First-principles data

Nb2MoRu9 (P-3m1)
functional: r2SCAN meta-GGA
density of states N(E) averaged over approximately EF ± 0.4 eV: 1.012 states/eV per atom
ω_max(Γ) of the simulation cell: 222.2 cm⁻¹
energy relative to the composition-weighted average of NbRu3 and MoRu3 in their Pm-3m forms: -1.920 meV per atom